* SrRhP (P63/mmc): DFT-HSE06 density of states within about 0.2 eV of the Fermi energy 0.765 states/eV per atom
* ZnAl4As4Se (R3m): DFT-PBEsol average electron effective mass 0.34 m_0